{"formula": "Ni3Lu2B6", "sg": "Cmmm", "xc": "GGA-PBE", "ΔHf [eV/atom]": -0.60}
{"formula": "Ir3Ti3GeSi2", "sg": "P-6", "xc": "revPBE", "DOS near EF (about ±0.2 eV) [states/eV per atom]": 0.725}